monoclinic V6Sr8O19 [C2] was studied in Meep, on r2SCAN+U with the gap of HSE06, where its wire-grid polarizer extinction ratio at 248 nm equals 15.4 dB and its wire-grid transmittance T at λ = 248 nm equals 60 %.
Within Meep, on r2SCAN, tetragonal AgPt5P [P4/mmm] is found to have a wire-grid polarizer extinction ratio at 248 nm of 23.6 dB and a wire-grid transmittance T at λ = 248 nm of 44 %.
NiMnIn2O6 [P21/c] was studied in Meep, on r2SCAN+U with the gap of HSE06, where its wire-grid polarizer extinction ratio at 248 nm equals 26.8 dB and its wire-grid transmittance T at λ = 248 nm equals 48 %.
Within Meep, on r2SCAN, orthorhombic ZnIr2Y2 [Immm] is found to have a wire-grid polarizer extinction ratio at 248 nm of 23.4 dB and a wire-grid transmittance T at λ = 248 nm of 45 %.
Within Meep, on r2SCAN with the gap of HSE06, trigonal Mn4Sb2O9 [P-3c1] is found to have a wire-grid polarizer extinction ratio at 248 nm of 2.8 dB and a wire-grid transmittance T at λ = 248 nm of 89 %.
rhombohedral PuSr3O6 [R-3] was studied in Meep, on r2SCAN with the gap of HSE06, where its wire-grid polarizer extinction ratio at 248 nm equals 6.8 dB and its wire-grid transmittance T at λ = 248 nm equals 75 %.
cubic Ni4Cu3NdO12 [Im-3] was studied in Meep, on r2SCAN, where its wire-grid polarizer extinction ratio at 248 nm equals 12.3 dB and its wire-grid transmittance T at λ = 248 nm equals 38 %.
Within Meep, on r2SCAN, rhombohedral MoAg6Cl12 [R-3] is found to have a wire-grid polarizer extinction ratio at 248 nm of 8.1 dB and a wire-grid transmittance T at λ = 248 nm of 69 %.
Within Meep, on r2SCAN with the gap of HSE06, BaBi2Nb2O9 [Fmm2] is found to have a wire-grid polarizer extinction ratio at 248 nm of 6.2 dB and a wire-grid transmittance T at λ = 248 nm of 76 %.
rutile chromium dioxide [P42/mnm] was studied in Meep, on r2SCAN+U, where its wire-grid polarizer extinction ratio at 248 nm equals 35.5 dB and its wire-grid transmittance T at λ = 248 nm equals 44 %.
rhombohedral CoTe6O13 [R-3] was studied in Meep, on r2SCAN+U with the gap of HSE06, where its wire-grid polarizer extinction ratio at 248 nm equals 22.2 dB and its wire-grid transmittance T at λ = 248 nm equals 46 %.
Within Meep, on r2SCAN with the gap of HSE06, rhombohedral IrMg2CuO6 [R3] is found to have a wire-grid polarizer extinction ratio at 248 nm of 8.4 dB and a wire-grid transmittance T at λ = 248 nm of 49 %.
Within Meep, on r2SCAN with the gap of HSE06, monoclinic IrPtCa2O6 [C2/m] is found to have a wire-grid polarizer extinction ratio at 248 nm of 17.9 dB and a wire-grid transmittance T at λ = 248 nm of 54 %.
Within Meep, on r2SCAN, NdCoSi [P4/nmm] is found to have a wire-grid polarizer extinction ratio at 248 nm of 32.4 dB and a wire-grid transmittance T at λ = 248 nm of 44 %.
triclinic V3Fe2CuO12 [P-1] (gap: own, wavelength: 248, period: 100, width: 30, height: 150) was studied in Meep, on r2SCAN+U, where its wire-grid polarizer extinction ratio at 248 nm equals 20.2 dB and its wire-grid transmittance T at λ = 248 nm equals 49 %.
orthorhombic TlSr3Li [Pmmn] was studied in Meep, on r2SCAN, where its wire-grid polarizer extinction ratio at 248 nm equals 7.8 dB and its wire-grid transmittance T at λ = 248 nm equals 31 %.